Simulation summary

According to r2SCAN meta-GGA, La2Pt2Ga (space group Cmmm) has a La-site V_zz of 6.98 ×10²¹ V/m², an asymmetry parameter η of the La EFG tensor of 0.70, a modulus of the lanthanum nuclear quadrupole coupling e²Qq/h of 34.8 MHz, a maximum lanthanum nuclear quadrupole resonance (NQR) frequency of 7.06 MHz, a Ga-site V_zz of -9.23 ×10²¹ V/m² and an asymmetry parameter η of the Ga EFG tensor of 0.27. At the r2SCAN meta-GGA level, Ca6Ag3N (space group P2_1/c) shows an E_f of -0.40 eV per atom. At the r2SCAN + SOC level, FrHgCl2 (space group I4mm) shows a valence-band spin splitting of 74 meV, an energy separation of the spin-split conduction bands of 41 meV and a SOC-induced spin-splitting parameter α (conduction band) of 0.31 eV Å. According to r2SCAN shifted to the HSE06 gap, La2AlN3 (space group C2/c) has a calculated absorption edge offset above E_g of 0.23 eV, a photon energy at which the direct absorption coefficient reaches 10 μm⁻¹ of 3.23 eV, a direct contribution to the absorption coefficient at 589 nm of 0.00 per μm and an ideal solar cell efficiency η (thickness L = 0.5 μm, direct absorption) of 6.6 %. According to r2SCAN+rVV10, CaAu2F12 (space group P-4m2) has an ab-plane effective electron mass of 1.9 mₑ and a c-axis electron effective mass of 2.0 mₑ. At the r2SCAN meta-GGA level, Sr2Pt6Ge3 (space group P-62m) shows a dip position in the reflection spectrum of 460 nm and a reflectance R(λ_dip) of 49 %. At the HSE06 hybrid DFT level, Ag2CuNpO6 (space group C2/m) shows a calculated direct gap E_g^dir of 1.06 eV, a calculated SOC-corrected band gap of 0.67 eV and a calculated direct band gap with SOC of 1.05 eV. According to r2SCAN meta-GGA, Nb2RhAu2 (space group Immm) has an ε_2 at 0.5 eV excluding the intraband (Drude) term of 57, an ε_2 at 0.75 eV excluding the intraband (Drude) term of 42, an ε_2 at 1 eV excluding the intraband (Drude) term of 45, an ε_2 at 1.25 eV excluding the intraband (Drude) term of 42, an ε_2 at 1.5 eV excluding the intraband (Drude) term of 40 and an ε_2 at 2 eV excluding the intraband (Drude) term of 21. At the r2SCAN meta-GGA level, ScCu9Ga2 (space group R-3m) shows an ε_2 at 3 eV excluding the intraband (Drude) term of 10 and an ε_2 at 5 eV excluding the intraband (Drude) term of 6.3. According to r2SCAN meta-GGA, Mg5Sn4Bi (space group P4/mmm) has a Mg–Sn nearest-neighbor distance of 3.15 Å and a Mg–Bi nearest-neighbor distance of 3.29 Å. At the r2SCAN meta-GGA level, Ca2HfTiAs4 (space group P2/m) shows an unscreened plasma energy of the conduction electrons of 2.13 eV, a lowest principal unscreened plasma frequency of 1.83 eV, an energy of the lowest plasmon mode of 16.83 eV, a solar absorptivity of the opaque material of 58 %, a light transmittance τ_v of a 10 nm layer of 45 % and a hyperbolic bandwidth of 0.00 eV. At the r2SCAN+rVV10 level, ordered PbTe0.5S0.5 (space group R-3m) shows a mean Pb Bader volume of 25.9 Å3, a mean Te Bader volume of 39.3 Å3 and a mean S Bader volume of 28.8 Å3.